When CaBaHfZrO₆ [Pm] (+3% uniaxial deformation along [100], cell otherwise fixed) is calculated with SevenNet-0+D3(BJ) (machine-learned potential), the strain energy per atom is 7.688 meV/atom and the tension-positive uniaxial stress is 5.460 GPa.

We ran PET-OMAD-S (machine-learned potential) on GeSi₁₃ [R3m] (-1% isotropic strain within the (0001) plane) and found that its strain energy per atom is 2.459 meV/atom and its half-trace of the in-plane stress tensor (compression negative) is -1.964 GPa.

When sinoite (Si₂N₂O) (+3% [001]/[100] shear strain) is calculated with PET-OMat-S (machine-learned potential), the strain energy per atom is 2.036 meV/atom and the shear stress σs is 1.780 GPa.

When Ga₄As₃Bi [Pmm2] (+1.5% isotropic strain within the (001) plane) is calculated with GFN1-xTB (tight binding), the strain energy per atom is 2.456 meV/atom and the half-trace of the in-plane stress tensor (compression negative) is 0.955 GPa.

We ran PET-OMAD-S (machine-learned potential) on CuGaS₂ [P3m1] (+2% isotropic strain within the (101̄0) plane) and found that its strain energy per atom is 5.616 meV/atom and its half-trace of the in-plane stress tensor (compression negative) is 2.407 GPa.

When Cd7S5Se2 [R3m] (+2% uniaxial strain along [1-100]) is calculated with PET-MAD-S 1.6+D3(BJ) (machine-learned potential), the strain energy per atom is 1.330 meV/atom and the tension-positive uniaxial stress is 0.870 GPa.

We ran PET-OMat-S+D3(BJ) (machine-learned potential) on ReSSe [P-1] (-2% biaxial strain in the (001) plane) and found that its strain energy per atom is 13.76 meV/atom and its half-trace of the in-plane stress tensor (compression negative) is -5.788 GPa.

We ran PET-MAD-S 1.6 (machine-learned potential) on α-Si₃N₄ [P31c] (-1% isotropic strain within the (0001) plane) and found that its strain energy per atom is 3.128 meV/atom and its half-trace of the in-plane stress tensor (compression negative) is -4.854 GPa.

When rhombohedral LiNbO₃ [R3c] (+6.75% [11̄00]/[0001] shear strain) is calculated with PBE, the strain energy per atom is 7.467 meV/atom and the shear stress σs is 3.289 GPa.

When Ba₂PCl [R3̄m] (uniaxial strain ε = +1.5% along [11̄00]) is calculated with PBE, the strain energy per atom is 1.171 meV/atom and the tension-positive uniaxial stress is 0.683 GPa.

We ran EAM (force field) on TiMo₇ [P2/m] (+5.4% [100]/[010] shear strain) and found that its strain energy per atom is 15.76 meV/atom and its shear stress σs is 5.834 GPa.

When NbCrSi [P-62m] (+1.6% uniaxial strain along [11-20]) is calculated with PET-OMat-S (machine-learned potential), the strain energy per atom is 2.798 meV/atom and the tension-positive uniaxial stress is 4.043 GPa.

We ran SevenNet-0 (machine-learned potential) on YYbAl₂O₆ [P3̄m1] (+3.6% [11̄00]/[0001] shear strain) and found that its strain energy per atom is 3.249 meV/atom and its shear stress σs is 2.444 GPa.

We ran PET-OMat-S (machine-learned potential) on In₃P₂As [I4̄m2] (+1.6% (100) biaxial strain, out-of-plane dimension fixed) and found that its strain energy per atom is 5.550 meV/atom and its half-trace of the in-plane stress tensor (compression negative) is 1.951 GPa.

We ran CHGNet 0.3.0 (machine-learned potential) on L12 TaCo₃ (+1.5% isotropic strain within the (111) plane) and found that its strain energy per atom is 5.044 meV/atom and its half-trace of the in-plane stress tensor (compression negative) is 4.406 GPa.

We ran r2SCAN on Au₂Ag₇Sn₃ [Amm2] (+2.4% [010]/[100] shear strain) and found that its strain energy per atom is -0.113 meV/atom and its shear stress σs is -0.164 GPa.

When an atomically thin sheet of SnSiS₂Se₂ (+3% in-plane biaxial strain) is calculated with MACE-MPA-0 (machine-learned potential), the strain energy per atom is 20.78 meV/atom and the mean in-plane stress (σxx + σyy)/2 (negative in compression) is 2.712 N/m.

We ran LAK on HfTiN2 [P4/mmm] (+2% biaxial strain in the (001) plane, other dimensions held) (remark: doubtful) and found that its strain energy per atom is 17.91 meV/atom.

When BaAg2Ga [R-3m] (+0.5% biaxial strain in the (0001) plane) is calculated with PET-MAD-S 1.6 (machine-learned potential), the strain energy per atom is 0.540 meV/atom and the half-trace of the in-plane stress tensor (compression negative) is 0.670 GPa.

When CoVO₄ [Cmmm] (-1% isotropic strain within the (010) plane) is calculated with CHGNet 0.3.0 (machine-learned potential), the strain energy per atom is 1.333 meV/atom and the half-trace of the in-plane stress tensor (compression negative) is -0.907 GPa.

When InAlPSb [Pmm2] (+2% isotropic strain within the (001) plane) is calculated with PBE, the strain energy per atom is 5.252 meV/atom and the half-trace of the in-plane stress tensor (compression negative) is 1.573 GPa.

We ran PET-OMat-S (machine-learned potential) on In₄As₃Sb [Cm] (+2% isotropic strain within the (001) plane) and found that its strain energy per atom is 5.736 meV/atom and its half-trace of the in-plane stress tensor (compression negative) is 1.442 GPa.

When ThCu₂Sn₂ [P4/nmm] (-1% isotropic strain within the (001) plane) is calculated with PET-OMat-S (machine-learned potential), the strain energy per atom is 1.102 meV/atom and the half-trace of the in-plane stress tensor (compression negative) is -0.828 GPa.

We ran PBE+D3(BJ) on LiH [Fm3̄m] (uniaxial strain ε = +1.5% along [110]) and found that its strain energy per atom is 0.549 meV/atom and its tension-positive uniaxial stress is 1.588 GPa.